## MgTiCu4 (#216)
HSE06 results
heat of formation: 0.00 eV per atom

## InGa2P2As (#119), biaxial ε∥ = +1.2%, (001) plane
PBEsol results
ΔE vs. the undeformed cell: 1.968 meV per atom
average in-plane stress (tensile positive): 1.289 GPa

## K4SiGeSb4 (#23)
PBEsol results
directionally averaged hole effective mass (harmonic mean): 0.559 m₀
G_Hill: 6.06 GPa
VRH Young's modulus: 16.31 GPa
ν_VRH: 0.346
longitudinal sound velocity vl (polycrystalline): 2.726 km/s

## Pt2Au (#71)
rSCAN results
average volume per atom: 16.0 Å^3/atom

## Cd4S3Se (#139), uniaxially strained by +1% along [100]
HISS results
calculated lowest direct bandgap: 2.147 eV
ΔE vs. the undeformed cell: 0.629 meV per atom
axial stress under uniaxial loading (tensile positive): 0.957 GPa

## NbPd2 (#71)
r2SCAN results
maximum first-shell bond length around niobium: 2.827 Å

## LiCuC2 (#123)
SevenNet-l3i5 (machine-learned potential) results
elastic tensor component C44: 2.05 GPa
ν_VRH: 0.310

## InGa3P4 (P3m1), -3.6% biaxial strain in the (10-10) plane, other dimensions held
LDA results
calculated lowest direct bandgap: 0.666 eV

## LaCuAlSi2 (#119)
PBEsol results
density of states N(E) averaged over approximately EF ± 0.2 eV: 0.419 states/eV per atom
G_Hill: 46.35 GPa
VRH Young's modulus: 120.7 GPa
elastic tensor component C11: 178.5 GPa
elastic tensor component C12: 53.44 GPa
elastic tensor component C13: 76.03 GPa

## Cd2Zn3Te5 (#119)
PBEsol results
remark: doubtful
static relative permittivity: 11.8

## SnSi7 (#146), biaxial ε∥ = +1.5%, (0001) plane
PBEsol results
ΔE vs. the undeformed cell: 4.028 meV per atom
average in-plane stress (tensile positive): 2.262 GPa

## Rh5Ni (#123), uniaxially strained by +1% along [001]
r2SCAN results
calculated energy gap: 0.00 eV

## MgCuZn2 (#123)
HSE06 results
calculated energy gap: 0.00 eV

## CaGeTe2 (R-3m), at 4 GPa
r2SCAN results
static relative permittivity: 41.5

## Ta6NiPt3 (Amm2), +1.5% biaxial strain in the (100) plane
EAM (force field) results
lowest zone-center optical phonon frequency (negative if imaginary): 39.38 1/cm

## CdHg3Te4 (#121), +6.75% shear deformation between [001] and [110]
Stillinger-Weber (force field) results
ΔE vs. the undeformed cell: 9.067 meV per atom
τ: 1.270 GPa